DFT results

Pb3Bi2Te6 (space group R-3m) | r2SCAN+rVV10 shifted to the HSE06 gap | calculated onset energy in excess of the band gap E_g 0.21 eV | direct-transition absorption onset at α = 10 × 10⁴ cm⁻¹ 1.55 eV | optical absorption coefficient for vertical transitions at a wavelength of 589 nm 90 per μm | ideal solar cell efficiency for a 0.5 μm thick absorber with direct absorption only 26.5 %
HgIn2TeS3 (space group P1) | r2SCAN+rVV10 shifted to the HSE06 gap | calculated onset energy in excess of the band gap E_g 0.12 eV | direct-transition absorption onset at α = 10 × 10⁴ cm⁻¹ 2.80 eV | optical absorption coefficient for vertical transitions at a wavelength of 589 nm 3.8 per μm | ideal solar cell efficiency for a 0.5 μm thick absorber with direct absorption only 25.6 %
Ba2LaMoO6 (space group C2/m) | r2SCAN+U shifted to the HSE06 gap | calculated onset energy in excess of the band gap E_g 1.71 eV | direct-transition absorption onset at α = 10 × 10⁴ cm⁻¹ 3.16 eV | optical absorption coefficient for vertical transitions at a wavelength of 589 nm 0.22 per μm | ideal solar cell efficiency for a 0.5 μm thick absorber with direct absorption only 5.7 %
Cu2HgI4 (space group P-42m) | r2SCAN+rVV10 shifted to the HSE06 gap | calculated onset energy in excess of the band gap E_g 0.07 eV | direct-transition absorption onset at α = 10 × 10⁴ cm⁻¹ 2.41 eV | optical absorption coefficient for vertical transitions at a wavelength of 589 nm 5.3 per μm | ideal solar cell efficiency for a 0.5 μm thick absorber with direct absorption only 30.0 %
BiCdBr (space group Cm) | r2SCAN+rVV10 shifted to the HSE06 gap | calculated onset energy in excess of the band gap E_g 0.40 eV | direct-transition absorption onset at α = 10 × 10⁴ cm⁻¹ 1.85 eV | optical absorption coefficient for vertical transitions at a wavelength of 589 nm 15 per μm | ideal solar cell efficiency for a 0.5 μm thick absorber with direct absorption only 20.3 %
SrHgF6 (space group R-3m) | r2SCAN shifted to the HSE06 gap | calculated onset energy in excess of the band gap E_g 0.05 eV | direct-transition absorption onset at α = 10 × 10⁴ cm⁻¹ 2.36 eV | optical absorption coefficient for vertical transitions at a wavelength of 589 nm 0.00 per μm | ideal solar cell efficiency for a 0.5 μm thick absorber with direct absorption only 15.0 %
K3Sb7O9S3 (space group P6_3) | r2SCAN shifted to the HSE06 gap | calculated onset energy in excess of the band gap E_g 0.14 eV | direct-transition absorption onset at α = 10 × 10⁴ cm⁻¹ 2.81 eV | optical absorption coefficient for vertical transitions at a wavelength of 589 nm 0.00 per μm | ideal solar cell efficiency for a 0.5 μm thick absorber with direct absorption only 8.5 %
Sr2Ca2Sb2O (space group I4/mmm) | r2SCAN+rVV10 shifted to the HSE06 gap | calculated onset energy in excess of the band gap E_g 0.12 eV | direct-transition absorption onset at α = 10 × 10⁴ cm⁻¹ 2.50 eV | optical absorption coefficient for vertical transitions at a wavelength of 589 nm 4.9 per μm | ideal solar cell efficiency for a 0.5 μm thick absorber with direct absorption only 28.2 %
TlCoF5 (space group C2/c) | r2SCAN+U shifted to the HSE06 gap | calculated onset energy in excess of the band gap E_g 0.68 eV | direct-transition absorption onset at α = 10 × 10⁴ cm⁻¹ 3.87 eV | optical absorption coefficient for vertical transitions at a wavelength of 589 nm 0.025 per μm | ideal solar cell efficiency for a 0.5 μm thick absorber with direct absorption only 9.3 %
K2AuP (space group Cmcm) | r2SCAN+rVV10 shifted to the HSE06 gap | calculated onset energy in excess of the band gap E_g 0.56 eV | direct-transition absorption onset at α = 10 × 10⁴ cm⁻¹ 2.34 eV | optical absorption coefficient for vertical transitions at a wavelength of 589 nm 1.6 per μm | ideal solar cell efficiency for a 0.5 μm thick absorber with direct absorption only 20.5 %
Tl2RuW3O12 (space group C2/m) | r2SCAN shifted to the HSE06 gap | calculated onset energy in excess of the band gap E_g 0.29 eV | direct-transition absorption onset at α = 10 × 10⁴ cm⁻¹ 3.14 eV | optical absorption coefficient for vertical transitions at a wavelength of 589 nm 0.76 per μm | ideal solar cell efficiency for a 0.5 μm thick absorber with direct absorption only 19.2 %
KCu2OsBr8 (space group P-1) | r2SCAN+rVV10 shifted to the HSE06 gap | calculated onset energy in excess of the band gap E_g 0.01 eV | direct-transition absorption onset at α = 10 × 10⁴ cm⁻¹ 0.91 eV | optical absorption coefficient for vertical transitions at a wavelength of 589 nm 11 per μm | ideal solar cell efficiency for a 0.5 μm thick absorber with direct absorption only 28.5 %
La2BiCuSe5 (space group Cmc2_1) | r2SCAN+rVV10 shifted to the HSE06 gap | calculated onset energy in excess of the band gap E_g 0.40 eV | direct-transition absorption onset at α = 10 × 10⁴ cm⁻¹ 1.98 eV | optical absorption coefficient for vertical transitions at a wavelength of 589 nm 13 per μm | ideal solar cell efficiency for a 0.5 μm thick absorber with direct absorption only 23.4 %
Ba3Te2Se (space group Immm) | r2SCAN+rVV10 shifted to the HSE06 gap | calculated onset energy in excess of the band gap E_g 0.36 eV | direct-transition absorption onset at α = 10 × 10⁴ cm⁻¹ 2.95 eV | optical absorption coefficient for vertical transitions at a wavelength of 589 nm 0.00 per μm | ideal solar cell efficiency for a 0.5 μm thick absorber with direct absorption only 7.4 %
CaSn2S5 (space group P-1) | r2SCAN+rVV10 shifted to the HSE06 gap | calculated onset energy in excess of the band gap E_g 0.07 eV | direct-transition absorption onset at α = 10 × 10⁴ cm⁻¹ 2.48 eV | optical absorption coefficient for vertical transitions at a wavelength of 589 nm 2.4 per μm | ideal solar cell efficiency for a 0.5 μm thick absorber with direct absorption only 24.7 %
LiTlInF6 (space group P312) | r2SCAN shifted to the HSE06 gap | calculated onset energy in excess of the band gap E_g 0.54 eV | direct-transition absorption onset at α = 10 × 10⁴ cm⁻¹ 1.50 eV | optical absorption coefficient for vertical transitions at a wavelength of 589 nm 0.15 per μm | ideal solar cell efficiency for a 0.5 μm thick absorber with direct absorption only 8.9 %
Cs2NpO2S2 (space group C2/m) | r2SCAN+rVV10 shifted to the HSE06 gap | calculated onset energy in excess of the band gap E_g 0.29 eV | direct-transition absorption onset at α = 10 × 10⁴ cm⁻¹ 2.62 eV | optical absorption coefficient for vertical transitions at a wavelength of 589 nm 0.00 per μm | ideal solar cell efficiency for a 0.5 μm thick absorber with direct absorption only 13.0 %
CsRbCdPb (space group P21/m) | r2SCAN shifted to the HSE06 gap+SOC | calculated onset energy in excess of the band gap E_g 0.27 eV | direct-transition absorption onset at α = 10 × 10⁴ cm⁻¹ 1.33 eV | optical absorption coefficient for vertical transitions at a wavelength of 589 nm 61 per μm | ideal solar cell efficiency for a 0.5 μm thick absorber with direct absorption only 12.4 %
RbSnSe2S (space group P-1) | r2SCAN+rVV10 shifted to the HSE06 gap | calculated onset energy in excess of the band gap E_g 0.50 eV | direct-transition absorption onset at α = 10 × 10⁴ cm⁻¹ 2.89 eV | optical absorption coefficient for vertical transitions at a wavelength of 589 nm 0.00 per μm | ideal solar cell efficiency for a 0.5 μm thick absorber with direct absorption only 12.2 %
RbCuPS4 (space group I4/mcm) | r2SCAN+rVV10 shifted to the HSE06 gap | calculated onset energy in excess of the band gap E_g 0.05 eV | direct-transition absorption onset at α = 10 × 10⁴ cm⁻¹ 1.99 eV | optical absorption coefficient for vertical transitions at a wavelength of 589 nm 66 per μm | ideal solar cell efficiency for a 0.5 μm thick absorber with direct absorption only 12.7 %
Sr3PbTe4 (space group P4/mmm) | r2SCAN+rVV10 shifted to the HSE06 gap | calculated onset energy in excess of the band gap E_g 0.02 eV | direct-transition absorption onset at α = 10 × 10⁴ cm⁻¹ 2.18 eV | optical absorption coefficient for vertical transitions at a wavelength of 589 nm 5.4 per μm | ideal solar cell efficiency for a 0.5 μm thick absorber with direct absorption only 25.2 %
Co2Mn3S8 (space group C2/m) | r2SCAN shifted to the HSE06 gap | calculated onset energy in excess of the band gap E_g 0.20 eV | direct-transition absorption onset at α = 10 × 10⁴ cm⁻¹ 1.48 eV | optical absorption coefficient for vertical transitions at a wavelength of 589 nm 41 per μm | ideal solar cell efficiency for a 0.5 μm thick absorber with direct absorption only 27.4 %
MgIrF6 (space group P312) | r2SCAN shifted to the HSE06 gap | calculated onset energy in excess of the band gap E_g 0.01 eV | direct-transition absorption onset at α = 10 × 10⁴ cm⁻¹ 3.23 eV | optical absorption coefficient for vertical transitions at a wavelength of 589 nm 0.00 per μm | ideal solar cell efficiency for a 0.5 μm thick absorber with direct absorption only 5.5 %
Cd3AsI3 (space group Pm) | r2SCAN+rVV10 shifted to the HSE06 gap | calculated onset energy in excess of the band gap E_g 0.11 eV | direct-transition absorption onset at α = 10 × 10⁴ cm⁻¹ 2.93 eV | optical absorption coefficient for vertical transitions at a wavelength of 589 nm 2.0 per μm | ideal solar cell efficiency for a 0.5 μm thick absorber with direct absorption only 22.1 %